According to r2SCAN with semicore states, an O atom (bonded to 3 In and 1 Zn at 1.93 to 2.18 Å) in non-crystalline InGaZnO4 (defect-free, quenched sample 8) (remark: such values missed their lab check; a learned potential made the glass) has a nuclear quadrupole coupling constant C_Q of ¹⁷O of 1.49 MHz.